| Crystal | Symmetry | Case | Method | Result |
|---|---|---|---|---|
| VTaNbC3 | P3m1 | neutral C interstitial, 24-atom cell | DFT (LDA) | density of states within about 0.4 eV of the Fermi level 0.411 states/eV per atom |
| RuZrSr$_2$O$_6$ | I4/m, no. 87 | point defect N$_\text{O}$ (6-fold site), 16.7% N doping | hybrid DFT (HSE06) | net spin moment of the cell 2.998 μB; largest spin moment on one atom 1.832 μB |
| fluorite-type In$_2$Au(110) slab | - | film 9.2 angstroms in thickness | DFT-PBEsol | surface energy 0.7 J/m2 |
| PbSiGe$_2$(11$\bar{2}$0) slab | R3m, no. 160 | film 6.2 angstroms in thickness | DFT-PBEsol | mean distance to the nearest neighbour 2.529 Å; distance between the film's outermost nuclei 5.095 Å; shortest distance between two atoms 2.430 Å |
| hexagonal Na$_3$P(0001) slab | - | film 4.4 angstroms in thickness | HSE03 | electron affinity 2.0 eV |
| eta-Sn$_4$Au(001) slab | Ccce, no. 68 | film 13.0 angstroms in thickness | DFT-PBEsol | work function 4.3 eV |
| ordered Zn$_{0.75}$Cd$_{0.25}$Te$_{0.75}$Se$_{0.25}$ | R3m, no. 160 | - | DFT (r2SCAN) | hole mass (harmonic mean over directions) 0.240 m_e; energy of mixing from Zn3CdTe4 and Zn3CdSe4 in the P-43m structure 15.70 meV/atom |
| ZnGdSi(11$\bar{2}$0) slab | P$\bar{6}$m2, no. 187 | film 6.1 angstroms in thickness | DFT-PBEsol | surface energy 1.6 J/m2 |